Calculated properties

Q: What does DFT (r2SCAN) give for the (0001) surface plane of rhombohedral YCuAl2 (R-3m)?
A: The r2SCAN energy change on adsorption of CH4 without dissociation is -0.31 eV.

Q: What does DFT (r2SCAN) give for the (100) surface plane of tetragonal MgTi3N4 (I4/mmm)?
A: The r2SCAN energy change on adsorption of CH4 without dissociation is -0.10 eV.